an isolated pair of neutral Li and Pb atoms, lowest electronic state found, relative to the separate atoms / scalar-relativistic MP2 (remark: not checked against measurements; lacks spin-orbit coupling, which matters here) / interaction energy ΔE_int at 1.3 Å: 13.12 eV / interaction energy ΔE_int at 1.4 Å: 9.113 eV / interaction energy ΔE_int at 1.5 Å: 6.149 eV / interaction energy ΔE_int at 1.6 Å: 3.956 eV / interaction energy ΔE_int at 1.8 Å: 1.166 eV / interaction energy ΔE_int at 2 Å: -0.304 eV
fluorite-type ScH2, geometry optimized at the r²SCAN level / r2SCAN + Boltzmann transport with a constant relaxation time (remark: this method missed its lab check on Hall coefficients for a constant mean free path) / ordinary Hall coefficient for ω_cτ ≪ 1 at 295 K (R_H < 0 for electrons): 0.089 ×10⁻¹⁰ m³/C
Ir(111)-(2×2) with 0.25 ML of O in fcc sites, C atom (in C5H5Ru; bonded to H, 2 C and Ru; one of 5 alike) of the adsorbed product of the step RuCp2 → Ru(C5H5)* + C5H5*, adsorbed at a surface density of 0.98 × 10¹⁴ per cm² / r2SCAN on r2SCAN+rVV10 geometries (remark: the product may have lower forms) / initial-state Bader charge of C (no core hole): -0.11 e / Bader charge on core-ionised C, counting the hole's positive charge: -1.23 e / adsorbate Bader electron gain in the core-hole state (overstates charge transfer): 0.87 / spread of initial-state C 1s binding-energy shifts over like sites (maximum minus minimum): 0.21 eV
amorphous MoO3 with 4.1 OH/nm² (model of the native oxide on Mo), reaction O-H* + Ru(tmm)(CO)3 → O-Ru(CO)3(tmm·H)* (Ru(tmm)(CO)3 = tricarbonyl(trimethylenemethane)ruthenium) at a full inhibitor layer of (dimethylamino)trimethylsilane (bound by SiMe3(NMe2) + H* → SiC3H9* + C2H7N; 2.7 per nm²), in-plane cell area 1.46 nm² / HSE06-D3(BJ)//r2SCAN+rVV10 (remark: not checked against measurements; a higher saddle may lie on the way; a surface atom is drawn up, over an unknown barrier; an unconfirmed saddle; one patch of a glass that a learned potential made) / saddle-point energy relative to the isolated reactants: 1.25 eV / reaction barrier from the adsorbed state: 1.77 eV / transition-state destabilization by the inhibitor (positive if raised), inhibited minus uninhibited surface at their respective best sites: 1.27 eV
SiO2 on polar-face GaN, N atom (bonded to 4 Ga at 1.89 to 2.05 Å; 4.7 Å from the defect's centre; 1.2 Å into the GaN from the interface at the N face (000-1) of GaN) at an N vacancy (charge +3; 5.9 Å into the GaN from the interface at the N face (000-1) of GaN) in a stack / r2SCAN ΔSCF on HSE06 geometries (remark: atoms' shifts narrowly missed their lab check; one small model of the interface; not converged with the cell's size) / E_B(N 1s) − ⟨E_B⟩(N 1s inside defect-free GaN): 0.40 eV
dissociative electron attachment to gas-phase SiF2(OH)2 forming OH⁻ and SiF2(OH) / PBE0-D3(BJ)//ωB97X-D3(BJ) (remark: not checked against measurements) / thermodynamic energy threshold E_thr at 0 K: 4.10 eV
Ru(0001), with a quarter layer of O in hcp hollows (2×2), reaction H2 → H* + H* (on the surface's metal atoms), 1.01 nm² cell / optB88-vdW//r2SCAN+rVV10 (remark: not checked against measurements) / reaction energy from the separated reactants to the adsorbed products, with the surface annealed: -0.55 eV
Ni-Al compound NiAl (Pm-3m, No. 221), sodium diffusing by the vacancy mechanism, on the Al sublattice, in a pair with one Al vacancy / r2SCAN (remark: not checked against measurements) / solute–vacancy binding enthalpy at 0 K (positive when the pair is bound): 0.25 eV
amorphous multicomponent oxide with In, Ga and Zn cations in a mole ratio of 2:3:1, O atom (bonded to 2 In and 2 Zn; 3.18 Å from the defect) at interstitial H (charge -1; as H on metal; nearest metals In at 1.8 Å, Ga at 1.8 Å, Zn at 2.8 Å, Ga at 3.0 Å and In at 3.1 Å) / r2SCAN (remark: not checked against measurements; a learned potential made the glass; usually not the lowest form at this charge; without the cell's charged background, about 0.2 eV higher per unit of positive charge; with the core hole its sign may differ) / initial-state O 1s core-level shift (CLS) from the mean O binding energy in the defect-free film: -0.54 eV / initial-state contribution to the O 1s binding energy shift, referenced to the same atom with no defect present: -0.04 eV
amorphous Al2O3 surface bearing 7.2 OH groups per nm², reaction PH2(tBu) → PH(tBu)* + H* (PH2(tBu) = (tert-butyl)phosphine), A = 1.11 nm², P = 10 Pa / transition-state theory on r2SCAN+rVV10 (remark: this method missed its lab check on sticking probabilities; one patch of a glass that a learned potential made; the product can fall back, so it assumes a further step that takes 1 s; the slab has a lower form; with estimated vibrations) / common logarithm of the net per-site reaction rate in s⁻¹ at 150 °C, competition from other reactions ignored: -30.3 / common logarithm of the net per-site reaction rate in s⁻¹ at 250 °C, competition from other reactions ignored: -27.0 / common logarithm of the net per-site reaction rate in s⁻¹ at 350 °C, competition from other reactions ignored: -24.8 / common logarithm of the net per-site reaction rate in s⁻¹ at 450 °C, competition from other reactions ignored: -23.2
Y–O hydrolysis (cluster: Y(OH)2(H2O)-OY(OH)2(H2O), model for: Y2O3, reagent and solvent: water), extra explicit H2O: 3, medium: pure water, reaction: hydrolysis / PBE0-D3(BJ)/SMD//B3LYP-D4 (remark: this method missed its lab check; includes the metal's uptake of water; the metal may hold too few waters; forms with a further bridge, which can be much lower, were left out) / ΔG_RC relative to isolated reactants (T = 25 °C): -37.6 kJ mol⁻¹ / product-complex free energy at 25 °C, referenced to the free reactants: -10.8 kJ mol⁻¹
gaseous ZrClBr, name: bromochlorozirconium / binary-encounter-Bethe (BEB) theory on Hartree-Fock orbitals with an ωB97M-V threshold (remark: not checked against measurements; its ionization threshold is unsure; Hartree-Fock's electronic state may differ from DFT's) / Maxwellian-averaged ionization rate coefficient at an electron temperature of 2 eV: 7e-16 m³/s / Maxwellian-averaged ionization rate coefficient at an electron temperature of 3 eV: 4.4e-15 m³/s / Maxwellian-averaged ionization rate coefficient at an electron temperature of 5 eV: 2.3e-14 m³/s / Maxwellian-averaged ionization rate coefficient at an electron temperature of 10 eV: 1e-13 m³/s